First-principles data

Compound	Case	Method	Remark	Al-O bond length (min) [angstrom]	Longest Al–O bond length [angstrom]	Al–F bond length to the adsorbate [angstrom]
bare α-Al2O3(0001)	surface Al atom (bonded to 3 O, and to F of the adsorbate; 0.7 Å above the adsorbate-free surface's top heavy atom) beside reacted CF2 (split into CF (on Al and O) and F (on Al)), coverage 0.73 per nm²	r2SCAN+rVV10	other products may be lower	1.72	2.01	1.65